First-principles data

| formula | symmetry | theory | remark | computed band gap [eV] |
|---|---|---|---|---|
| Sm3Ni6Ga2 | Im-3m | r²SCAN | 4f levels left out | 0.0 |